DFT results

Calculations on AuZn on BeTe(001) with r2SCAN with HSE06 band edges (remark: this method failed its lab check) yield a barrier height ΦBn of 1.74 eV and a barrier height ΦBp of 0.67 eV. With r2SCAN+rVV10 with HSE06 band edges, we obtain for Fm-3m TiC(100) on Ia-3 In2O3(100) (remark: this method failed a lab check: a barrier's change between two metals on one substrate) a barrier height ΦBn of -0.08 eV and a barrier height ΦBp of 2.69 eV. Calculations on NiSb2(110) [Pnnm] on top of InGaN2(010) [Pmc2_1] [wurtzite (10-10)] with r2SCAN+rVV10 with HSE06 band edges (remark: this method failed a lab check: a barrier's change between two metals on one substrate) yield a barrier height ΦBn of 0.11 eV and a barrier height ΦBp of 1.49 eV. With r2SCAN with HSE06 band edges, we obtain for TiSi/F-terminated diamond(111) (remark: this method failed its lab check) a barrier height ΦBn of 0.33 eV and a barrier height ΦBp of 4.97 eV. Calculations on YCu2/SiGe(110) with r2SCAN with HSE06 band edges (remark: this method failed its lab check) yield a barrier height ΦBn of 0.54 eV and a barrier height ΦBp of 0.49 eV. With r2SCAN+rVV10 with HSE06 band edges, we obtain for PtAl(100) [P2_13] on top of Si3Ge(110) [P-4m2] [diamond structure (100)] (remark: this method failed a lab check: a barrier's change between two metals on one substrate) a barrier height ΦBn of 0.51 eV and a barrier height ΦBp of 0.32 eV. Calculations on a film of amorphous Be0.8In0.2O1.1 on GaN with r2SCAN with hybrid band edges (remark: a learned potential made the glass; this method failed a lab check: barrier for electrons) yield an electron barrier from the semiconductor into the insulator of 0.724 eV. With r2SCAN with HSE06 band edges, we obtain for Rh2Sn/ZnO(10-10) (remark: this method failed its lab check) a barrier height ΦBn of 0.21 eV and a barrier height ΦBp of 2.29 eV. With r2SCAN with HSE06 band edges, we obtain for Ta5Si3/Si(111), with segregated Zr (remark: this method failed its lab check) a barrier height ΦBn of 0.34 eV and a barrier height ΦBp of 0.78 eV. With r2SCAN with HSE06 band edges, we obtain for IrGa/GaSb(001) (remark: this method failed its lab check) a barrier height ΦBn of 0.32 eV and a barrier height ΦBp of 0.22 eV. Calculations on IrGa on 3C-SiC(110) with r2SCAN with HSE06 band edges (remark: this method failed its lab check) yield a barrier height ΦBn of 0.93 eV and a barrier height ΦBp of 1.30 eV. Calculations on V3S(110) [I-42m] on top of KMgH3(110) [Pm-3m] with r2SCAN+rVV10 with HSE06 band edges (remark: this method failed a lab check: a barrier's change between two metals on one substrate) yield a barrier height ΦBn of 0.51 eV and a barrier height ΦBp of 3.11 eV. With r2SCAN with HSE06 band edges, we obtain for Pt on BAs(001) (remark: this method failed a lab check: a barrier's change between two contacts on one III–V crystal; this method failed a lab check: a barrier's change between two nitrides or other such compounds on Si or Ge) a barrier height ΦBn of 1.41 eV and a barrier height ΦBp of 0.36 eV. Calculations on TaNi2Ga/3C-SiC(110) with r2SCAN with HSE06 band edges (remark: this method failed its lab check) yield a barrier height ΦBn of 0.79 eV and a barrier height ΦBp of 1.44 eV. With r2SCAN with HSE06 band edges, we obtain for Ni2Ge/CdS(0001) (remark: this method failed a lab check: a barrier's change between two contacts on one III–V crystal; this method failed a lab check: a barrier's change between two nitrides or other such compounds on Si or Ge) a barrier height ΦBn of 0.27 eV and a barrier height ΦBp of 1.89 eV. Calculations on Ru2Si/Si(110), with segregated O with r2SCAN with HSE06 band edges (remark: this method failed its lab check) yield a barrier height ΦBn of 0.69 eV and a barrier height ΦBp of 0.43 eV.